| Formula | Symmetry | Case | Theory | Remark | Zn 2p BE shift due to initial-state effects, relative to the Zn-on-Cu defect at q = +1 [eV] |
|---|---|---|---|---|---|
| cuprous oxide (Cu2O) | Pn-3m | V_Cu–Zn_Cu, charge 0, atom: Zn with 4 O at 2.02 Å, part of the defect | r²SCAN ΔSCF | such values missed their lab check, which had only other elements | -2.06 |